Computed values

Within SCAN, ScPtRhIn [F-43m] is found to have a formation energy from the elements of -1.0 eV per atom.